Computed values

- Y4Ru2In5 (P2/m): r2SCAN modulus of rigidity 21.9 GPa, Young's modulus 58.8 GPa, Poisson's coefficient ν 0.34, calculated density 7.08 g/cm³, K 56.6 GPa, universal elastic anisotropy index 5.3
- AlRh<sub>2</sub>Zr (I4/mmm): r2SCAN modulus of rigidity 76.3 GPa, Young's modulus 203 GPa, Poisson's coefficient ν 0.33, calculated density 8.64 g/cm³, K 196 GPa, universal elastic anisotropy index 0.73
- Ba2Au4GaGe3 (P-4m2): r2SCAN modulus of rigidity 31.3 GPa, Young's modulus 82.2 GPa, Poisson's coefficient ν 0.31, calculated density 9.88 g/cm³, K 73.8 GPa, universal elastic anisotropy index 0.43
- GaLaO<sub>8</sub>V<sub>2</sub> (P-3m1): r2SCAN modulus of rigidity 34.4 GPa, Young's modulus 93.7 GPa, Poisson's coefficient ν 0.36, calculated density 4.30 g/cm³, K 114 GPa, universal elastic anisotropy index 1.2
- Al<sub>3</sub>La<sub>12</sub>Sc (P4/mmm): r2SCAN modulus of rigidity 21.0 GPa, Young's modulus 52.9 GPa, Poisson's coefficient ν 0.26, calculated density 5.86 g/cm³, K 36.7 GPa, universal elastic anisotropy index 0.25
- Cu<sub>4</sub>Ti<sub>3</sub> (I4/mmm): r2SCAN modulus of rigidity 68.4 GPa, Young's modulus 178 GPa, Poisson's coefficient ν 0.30, calculated density 6.89 g/cm³, K 149 GPa, universal elastic anisotropy index 1.3
- AgCu<sub>4</sub>Tb (F-43m): r2SCAN modulus of rigidity 42.2 GPa, Young's modulus 113 GPa, Poisson's coefficient ν 0.34, calculated density 9.74 g/cm³, K 121 GPa, universal elastic anisotropy index 0.02
- Ba(IO3)2 (C2/c): r2SCAN modulus of rigidity 16.6 GPa, Young's modulus 41.0 GPa, Poisson's coefficient ν 0.23, calculated density 4.81 g/cm³, K 22.8 GPa, universal elastic anisotropy index 2.5 [experiment: density 5.23 g/cm³ (293 K)]
- GaHf<sub>6</sub>P<sub>2</sub> (P-62m): r2SCAN modulus of rigidity 85.6 GPa, Young's modulus 215 GPa, Poisson's coefficient ν 0.26, calculated density 12 g/cm³, K 147 GPa, universal elastic anisotropy index 0.10
- Br<sub>2</sub>Cu<sub>2</sub>ITl (P2<sub>1</sub>/m): r²SCAN+rVV10 modulus of rigidity 9.5 GPa, Young's modulus 24.8 GPa, Poisson's coefficient ν 0.31, calculated density 6.39 g/cm³, K 20.7 GPa, universal elastic anisotropy index 0.70
- TaMnRuRh (F-43m): r2SCAN modulus of rigidity 108 GPa, Young's modulus 279 GPa, Poisson's coefficient ν 0.30, calculated density 12.3 g/cm³, K 232 GPa, universal elastic anisotropy index 0.13
- MnPdAs (P-62m): r2SCAN modulus of rigidity 18.0 GPa, Young's modulus 51.4 GPa, Poisson's coefficient ν 0.43, calculated density 8.10 g/cm³, K 118 GPa, universal elastic anisotropy index 0.68
- GaGeTi (Cmcm): r2SCAN modulus of rigidity 78.2 GPa, Young's modulus 192 GPa, Poisson's coefficient ν 0.23, calculated density 6.66 g/cm³, K 113 GPa, universal elastic anisotropy index 0.48
- SrFeRuO6 (P312): r²SCAN+U modulus of rigidity 46.4 GPa, Young's modulus 121 GPa, Poisson's coefficient ν 0.31, calculated density 4.80 g/cm³, K 98.0 GPa, universal elastic anisotropy index 0.99
- BSiTa<sub>4</sub> (P4/mcc): r2SCAN modulus of rigidity 161 GPa, Young's modulus 396 GPa, Poisson's coefficient ν 0.23, calculated density 14.3 g/cm³, K 242 GPa, universal elastic anisotropy index 0.07
- In<sub>2</sub>Te (P-3m1): r²SCAN+rVV10 modulus of rigidity 17.6 GPa, Young's modulus 44.5 GPa, Poisson's coefficient ν 0.26, calculated density 6.56 g/cm³, K 29.9 GPa, universal elastic anisotropy index 3.9 [experiment: In2Te (phase not stated): density 6.47 g/cm³]